Computed values

Calculations on trigonal Sc₉B₃In₂Sn [#164] with PW91 yield an energy of mixing from Sc3BIn and Sc3BSn in the Pm-3m structure of -3.438 meV/atom.